Computed values

Ga dangling bond with As_3 back-bonding and an added H, near the Al2O3-on-In0.5Ga0.5As(110) interface, 1.1 Å into In0.5Ga0.5As from interface 1 (top (110) face of In0.5Ga0.5As, in contact with Al2O3) by HISS (remark: one site in one model; shallow levels aren't counted; a lower structure may be missing) → sole stable charge state within the In0.5Ga0.5As band gap 0.00 e